DFT results

1. Ta(110) (clean surface), N atom (in H3N2; bonded to H and N, and to 2 Ta of the surface) of the adsorbed product of the step N2H4 → NHNH2* + H* (N2H4 dissociates at a bond to H), coverage 0.81 per nm²: PBEsol ΔSCF on r²SCAN+rVV10 geometries (remark: not checked against measurements; the product may have lower forms) work-function-corrected N 1s BE shift (adsorbate-free surface Φ added) relative to N bonded to 2 H and N in gas-phase N₂H₄ -1.78 eV
2. monoclinic ZrO₂, aluminum-chlorine pair (AlZr–ClO), charge +1, spin 1/2, on the O site with 3 Zr at a mean 2.09 Å, about C1 symmetry, nucleus: Al with 5 O at 1.81 to 2.04 Å and 1 Cl at 2.31 Å, part of the defect, 3.16 Å from the atom with the most spin: DD-PBE0 on HSE06 geometries (remark: this charge is never the stable one; the isotropic part lacks core polarization) isotropic hyperfine parameter a for ²⁷Al 1.02 MHz, axial part b of the aluminum-27 hyperfine interaction (A∥ = A_iso + 2b) 0.58 MHz
3. distorted cubic TaN(100) without adsorbates, surface Ta atom (bonded to 5 N, and to N of the adsorbate; 0.5 Å below the adsorbate-free surface's top heavy atom; one of 3 alike) beside intact adsorbed ZrCp(NMe2)3, coverage 0.65 per nm²: PBEsol ΔSCF on r²SCAN+rVV10 geometries (remark: its lab check passed, but had no case like this; the thin slab distorts; the surface is metastable, as it has a lower form; the slab is probably too thin, so it may be 0.4 eV off) ΔBE(Ta 4f7/2) vs. the substrate peak -0.14 eV
4. Si vacancy (V_Si) near the Al₂O₃/4H-SiC(0001) interface, 1.4 Å into the 4H-SiC from interface 2, the C face, (000-1), of 4H-SiC against Al2O3, at a site bonded to 4 C: TASK (remark: one site in one model; a metastable level in HSE06; the defect moves or rebonds away from this site; the same calculation in HSE06 missed its lab check) Et − Ev (+1/0), 4H-SiC 2.33 eV
5. Ge(111) with a single hydrogen atom chemisorbed on each first-layer germanium atom, etch step (*Ge)GeHCl2 → *GeH + GeCl2(g) (GeCl2 leaving), 1.25 nm² cell: r²SCAN+rVV10 (remark: this method missed its lab check on barriers) reaction barrier 1.63 eV
6. reaction SiH₃Cl* → SiH₃* + Cl* on Si-terminated NbSi₂(101̄2) precovered with 7.8 CH₃O per nm², 1.53 nm² cell: harmonic transition-state theory on RPBE//rev-vdW-DF2 (remark: the surface itself rearranges; the layer rearranges into a higher form than its reference, and a lower one may exist; the saddle has no imaginary mode on a rigid slab; the barrier may be too low, as DFT didn't follow the whole path) log10 kb (s⁻¹ per site, unit coverages) at 300 °C -0.5
7. titanium silicide TiSi (Pnma), decohesion between adjacent (100) planes, FeB-type structure, axes b < c < a: r2SCAN (remark: this method missed its lab check; r2SCAN probably overstates the clean faces' magnetism; leaves out plastic flow and lattice trapping) minimum Griffith mode-I fracture toughness over crack-front directions 1.06 MPa m^0.5, maximum Griffith mode-I fracture toughness over crack-front directions 1.09 MPa m^0.5
8. In-Ga-O in the amorphous phase (In:Ga at. ratio 1:1), O atom (neighbours Ga at 1.81 Å (which has 4 O), Ga at 1.92 Å (5 O), In at 2.22 Å (5 O); 3.31 Å from the defect) at an O vacancy holding one H (charge -1; as H on metal; the missing O was bonded to 3 In and 1 Ga; nearest metals Ga at 1.5 Å, In at 2.4 Å, In at 2.4 Å, In at 2.5 Å and Ga at 3.6 Å): LAK ΔSCF on r²SCAN geometries (remark: not checked against measurements; a learned potential made the glass; it may ionize in a larger cell; metals trap two of the electrons, and in HSE06 such forms are almost never as stable as charge +1; without the cell's charged background, about 0.2 eV higher per unit of positive charge) O 1s XPS binding energy shift vs. the mean over O atoms in the defect-free film -0.81 eV
9. Al(111) (clean surface), surface Al atom (bonded to 9 Al, and to Hf of the adsorbate; 0.1 Å above the adsorbate-free surface's top heavy atom; one of 2 alike) beside intact adsorbed Hf(NEtMe)4, coverage 0.69 per nm²: r²SCAN ΔSCF on r²SCAN+rVV10 geometries (remark: its lab check passed, but had no case like this) Al 2p3/2 binding energy (referenced to the Fermi level, calibrated to one measured line) 72.46 eV, ΔBE(Al 2p3/2) vs. the substrate peak -0.19 eV, initial-state contribution to the Al 2p3/2 core-level shift relative to the substrate peak -0.14 eV, relaxation contribution to the Al 2p3/2 chemical shift with respect to the substrate peak -0.05 eV
10. chemisorbed B on stepped Ir(211), 1.4 B atoms/nm², most stable site: RPBE on rescaled rev-vdW-DF2 geometries (remark: the same calculation in rev-vdW-DF2 missed its lab check on pure metals) ΔE_B = E(B*) + (3/2) E(H₂, gas) − E(*) − E(BH₃, gas) -1.89 eV
11. HfSiO₄ (I4₁/amd), iron-for-hafnium substitution (FeHf), charge +1, spin 7/2, about C1 symmetry: DD-PBE0 on HSE06 geometries combined contribution of all iron atoms to the net spin magnetisation 4.36 electrons, combined contribution of all hafnium atoms to the net spin magnetisation -0.01 electrons, combined contribution of all oxygen atoms to the net spin magnetisation 2.65 electrons, combined contribution of all silicon atoms to the net spin magnetisation 0.01 electrons
12. hydroxylated (101) face of α-cristobalite SiO₂ with 4.9 OH nm⁻² present as single silanols, band of the Si-O stretch of OH bonded to Si (mixed with the motion of the slab's own bonds; one mode per cell) at the reacting site before the step O-HfCl3* + H2 → O-HfHCl2* + HCl (earlier: HfCl4 binds at O-H and loses Cl as HCl), 1.6 nm² cell: r²SCAN+rVV10 (remark: not checked against measurements) absolute IR intensity A per cell (E-field perpendicular to the surface) 23 km/mol